Q: What does r²SCAN on HSE06 geometries give for Y$_\text{Zr}$-Nb$_\text{Zr}$ in monoclinic ZrO$_2$ (P2$_1$/c, #14) (charge +1, spin 1/2, about C1 symmetry, nucleus: Nb with 7 O at 1.89 to 2.28 Å, part of the defect, 3.69 Å from the atom with the most spin) (remark: transition-metal guests' couplings missed their lab check; in a test radical the isotropic part was over 25% off the all-electron value)?
A: The isotropic ⁹³Nb hyperfine coupling a is -2.32 MHz and the axial ⁹³Nb hyperfine coupling b (A∥ = a + 2b) is 0.31 MHz.